DFT results

Formula, Symmetry, System, Functional, Remark, Electron affinity [eV], expt.
zinc-blende silicon carbide, -, "(1 1 0) face, 15.4 Å thick hydrogen-passivated film", DFT-HSE06, -, 3.11, -
In2Ga2Se3Te, -, 2D slab, DFT-PBEsol, doubtful, 4.14, -
bismuth(III) telluride, -, 2D slab, DFT-PBE, -, 4.51, -
ZrO2, Pca21, "(100) surface, 10.6 Å film", BLYP, -, 3.21, ZrO2 (phase not stated): electron affinity 2.5 eV